Simulation summary

Cr2 Mo1 W1 Zr2 in #12 was studied in MACE-MPA-0 (machine-learned potential), where its E_f equals -0.08 eV/atom. TiMoMn4 in F-43m was studied in DFT-LDA (remark: doubtful: the average over energy may be far from the value at the Fermi level itself, and can even change the other way), where its electronic DOS in a window of about ±0.2 eV centered on the Fermi energy equals 1.636 states/eV per atom. Within HSEsol, Mg2 O6 Ti1 Zr1 in #146 ((11-20) biaxial strain, ε = +3%) is found to have a computed Eg (direct) of 5.258 eV and a median of the optical transition energies of 8.966 eV. Within GGA-PBEsol, η-AuSn4 in Ccce (+1% biaxial strain in the (001) plane) is found to have an electronic DOS in a window of about ±0.2 eV centered on the Fermi energy of 0.452 states/eV per atom, an E_strain of 1.534 meV per atom and a mean biaxial stress (tension positive) of 0.906 GPa. Ge1 Sb1 Sc1 Te4 in #160 was studied in rev-vdW-DF2, where its atomic volume equals 30.0 Å³ per atom. ZrPdAuPb in F-43m was studied in GGA-PBEsol, where its softest optical mode frequency at q = 0 (negative if unstable) equals 83.22 cm-1. Cu1 Sb3 Zr2 in #115 was studied in r2SCAN meta-GGA, where its bulk elastic modulus equals 98 GPa. Ge1 Ir1 in #62 (P = 3 GPa) was studied in DFT-LDA, where its electronic DOS in a window of about ±0.2 eV centered on the Fermi energy equals 0.538 states/eV per atom. CH4P2O in #113 (P = 3 GPa) was studied in r2SCAN+rVV10, where its directionally averaged hole effective mass (harmonic mean) equals 1.016 m_0. RuRhCo2Al4 in I4/mmm was studied in GGA-PBEsol, where its bulk elastic modulus equals 204 GPa. Fe3 Si1 W2 in #194 (up-up-down spin configuration) was studied in DFT-LDA, where its net spin moment equals 0.08 Bohr magnetons per atom. WSSe in P3m1 (P3m1 order with 20% unlike pairs) was studied in rev-vdW-DF2, where its relative energy vs. the P3m1 ordering with 13% heteroatomic pairs equals -1.683 meV per atom. Within r2SCAN meta-GGA, Co4 Fe1 Ga2 Mn1 in #166 (R-3m configuration, 50% heteroatomic pairs) is found to have a net spin moment of 1.26 Bohr magnetons per atom. As1 Ca2 Cs2 P1 in #99 was studied in GGA-PBEsol, where its softest optical mode frequency at q = 0 (negative if unstable) equals 45.25 cm-1. Within r2SCAN meta-GGA, ordered PtGe0.5Sn0.5 in #59 is found to have a lattice constant a of 3.981 Å, a unit-cell edge length b of 5.426 Å, a unit-cell edge length c of 6.907 Å, a density of 12.94 g/cm^3 and a nearest-neighbor distance averaged over all atoms of 2.605 Å. As measured, AlPO4 (phase not stated) has an optical gap of 8.1 eV. Within HSE06@PBE, AlPO4 in P21 is found to have a computed band-gap energy of 7.47 eV.